Compound  Symmetry  Case  Functional  Result
monoclinic Ag<sub>2</sub>CO<sub>3</sub> (11-1) surface  -  terminated by AgO over C  r²SCAN  change in distance of the outermost Ag atoms from the slab midplane on relaxation -0.03 Å; change in distance of the outermost O atoms from the slab midplane on relaxation 0.05 Å
Rb₂WBr₆(001) surface  C2/m  top layer RbBr₃, then W  r2SCAN+U+rVV10  change in distance of the outermost Br atoms from the slab midplane on relaxation 0.02 Å; change in distance of the outermost Rb atoms from the slab midplane on relaxation -0.25 Å
hP12-WB<sub>2</sub> (10-12) surface  -  terminated by W over B  r²SCAN  change in distance of the outermost W atoms from the slab midplane on relaxation -0.28 Å
strontium gallium sulfide (Sr<sub>2</sub>Ga<sub>2</sub>S<sub>5</sub>)  Pbca  (001)-oriented surface, terminated by a half layer of Sr over a half layer of Sr and S  r²SCAN  change in distance of the outermost Sr atoms from the slab midplane on relaxation -0.43 Å
La6P2Se3S  C2/m  (11-2) surface, ending in La6P2Se3S over La6P2Se3S  r2SCAN+rVV10  change in distance of the outermost La atoms from the slab midplane on relaxation -0.15 Å; change in distance of the outermost P atoms from the slab midplane on relaxation 0.01 Å; change in distance of the outermost Se atoms from the slab midplane on relaxation 0.12 Å; change in distance of the outermost S atoms from the slab midplane on relaxation 0.00 Å
Sr-Sn compound SrSn<sub>4</sub>  Cmcm  (010)-oriented surface, terminated by a half layer of Sn over Sn  r²SCAN  change in distance of the outermost Sn atoms from the slab midplane on relaxation -0.34 Å
Heusler Ni<sub>2</sub>MnSb (110) surface  -  terminated by Ni<sub>2</sub>MnSb over Ni<sub>2</sub>MnSb  r²SCAN  change in distance of the outermost Mn atoms from the slab midplane on relaxation 0.04 Å; change in distance of the outermost Sb atoms from the slab midplane on relaxation 0.22 Å; change in distance of the outermost Ni atoms from the slab midplane on relaxation -0.21 Å
hafnium titanium oxide (HfTiO<sub>4</sub>)  P2/c  (010)-oriented surface, terminated by 2 O over Ti  r²SCAN  change in distance of the outermost O atoms from the slab midplane on relaxation -0.06 Å
cubic antiperovskite Ca<sub>3</sub>GeO (210) surface  Pm-3m  terminated by a half layer of CaGe over Ca<sub>2</sub>O  r²SCAN  change in distance of the outermost Ge atoms from the slab midplane on relaxation -0.39 Å; change in distance of the outermost Ca atoms from the slab midplane on relaxation -0.40 Å
Sr-Au-Zn-Sn compound SrAu<sub>2</sub>ZnSn  I-4m2  (112)-oriented surface, terminated by Au over SrZnSn  r²SCAN  change in distance of the outermost Au atoms from the slab midplane on relaxation -0.40 Å
NaBC<sub>6</sub>H<sub>3</sub>F<sub>5</sub> (001) surface  P2<sub>1</sub>  terminated by F over F and C  r2SCAN+rVV10  change in distance of the outermost F atoms from the slab midplane on relaxation 0.04 Å
DyCu2Ge2  I4/mmm  (001) surface, ending in half a plane of Dy over Ge  r²SCAN  change in distance of the outermost Dy atoms from the slab midplane on relaxation -0.49 Å
fergusonite NdNbO<sub>4</sub> (110) surface  -  terminated by NdO over O  r²SCAN  change in distance of the outermost O atoms from the slab midplane on relaxation 0.17 Å; change in distance of the outermost Nd atoms from the slab midplane on relaxation -0.28 Å
sodium manganese telluride (Na<sub>6</sub>MnTe<sub>4</sub>)  P6<sub>3</sub>mc  (11-20)-oriented surface, terminated by Na (out of NaTe) over Te (out of NaTe) and Na  r2SCAN+rVV10  change in distance of the outermost Na atoms from the slab midplane on relaxation -0.14 Å
SrO2  C2/c  (111) surface, ending in O over Sr, O and O  r²SCAN  change in distance of the outermost O atoms from the slab midplane on relaxation -0.16 Å
Rb<sub>2</sub>BiMoO<sub>4</sub>(PO<sub>4</sub>)  Ibca  (101)-oriented surface, terminated by a half layer of O over O, a half layer of O and Rb  r²SCAN  change in distance of the outermost O atoms from the slab midplane on relaxation -0.52 Å